DFT results

We ran PBEsol on rescaled r²SCAN geometries on an unsupported Ø 0.61 nm nanowire with [100] axial orientation, made of orthorhombic RhSi in Pnma (12 atoms per unit cell, composition Rh6Si6) (remark: functionals differ widely on its moments) and found that its maximum atomic magnetic moment is 0.00 Bohr magnetons.
When a freestanding 2.32-nm-thick (0001)-oriented thin film of hexagonal Ti in P6_3/mmc (10-atomic-layer-thick film) is calculated with RPBE on rescaled r²SCAN geometries (remark: functionals differ widely on its moments), the maximum atomic magnetic moment is 0.71 Bohr magnetons, the minimum local magnetic moment (negative if antiparallel to the largest) is -0.14 Bohr magnetons and the net magnetic moment per 10-atom cell (sum of atomic moments) is 1.20 Bohr magnetons.
We ran PBEsol on rescaled r²SCAN geometries on an unsupported Ø 0.78 nm nanowire with [100] axial orientation, made of orthorhombic TiSi2 in Cmcm (12 atoms per unit cell, composition Ti4Si8) and found that its maximum atomic magnetic moment is 0.47 Bohr magnetons, its minimum local magnetic moment (negative if antiparallel to the largest) is -0.08 Bohr magnetons and its net magnetic moment per 12-atom cell (sum of atomic moments) is 0.27 Bohr magnetons.
We ran r2SCAN on a freestanding 0.62-nm-thick (110)-oriented thin film of cubic CoSi in P2_13 (N = 12 layers, Si-terminated both sides, cleaved 0.58 Å above the next mixed Co/Si layer, H coverage 3.7 nm⁻² (ordered, top face only)) (remark: magnetic here, unlike the bulk, perhaps spuriously; functionals differ widely on its moments) and found that its maximum atomic magnetic moment is 1.05 Bohr magnetons, its minimum local magnetic moment (negative if antiparallel to the largest) is -0.03 Bohr magnetons and its net magnetic moment per 17-atom cell (sum of atomic moments) is 3.40 Bohr magnetons.
When cleavage through a sheet of Hf on Co sites in the (0001) plane of Co in P63/mmc (4.78 Hf per nm² or 1 per 4 primitive cells of the plane, neutral cell, cut between atomic planes 1.98 Å apart) is calculated with PBEsol, the max. atomic magnetic moment (rigid opening displacement δ = 0.25 Å) is 1.68 Bohr magnetons, the max. atomic magnetic moment (rigid opening displacement δ = 0.45 Å) is 1.74 Bohr magnetons, the max. atomic magnetic moment (rigid opening displacement δ = 0.56 Å) is 1.76 Bohr magnetons, the max. atomic magnetic moment (rigid opening displacement δ = 0.65 Å) is 1.77 Bohr magnetons, the max. atomic magnetic moment (rigid opening displacement δ = 0.9 Å) is 1.79 Bohr magnetons and the max. atomic magnetic moment (rigid opening displacement δ = 1.4 Å) is 1.81 Bohr magnetons.
When an unsupported Ø 1.58 nm nanowire with [110] axial orientation, made of cubic TiN in Fm-3m (62 atoms per unit cell, composition Ti31N31) is calculated with PBEsol on rescaled r²SCAN geometries, the maximum atomic magnetic moment is 0.47 Bohr magnetons, the minimum local magnetic moment (negative if antiparallel to the largest) is -0.34 Bohr magnetons and the net magnetic moment per 62-atom cell (sum of atomic moments) is 0.43 Bohr magnetons.
When a freestanding 0.59-nm-thick (001)-oriented thin film of tetragonal TaAs in I4_1md (4-atomic-layer slab, asymmetric termination, ordered H adsorption on the Ta-terminated top side at a coverage of 8.4 × 10¹⁴ atoms/cm²) is calculated with RPBE on rescaled r²SCAN geometries (remark: functionals differ widely on its moments), the maximum atomic magnetic moment is 0.17 Bohr magnetons, the minimum local magnetic moment (negative if antiparallel to the largest) is 0.00 Bohr magnetons and the net magnetic moment per 5-atom cell (sum of atomic moments) is 0.21 Bohr magnetons.
We ran PBEsol on rescaled r²SCAN geometries on a freestanding 1.24-nm-thick (111)-oriented thin film of cubic Cu in Fm-3m (thickness: 6 atomic layers, adsorbate: Cl (ordered, top side only), coverage: 9 atoms/nm²) and found that its maximum atomic magnetic moment is 0.00 Bohr magnetons.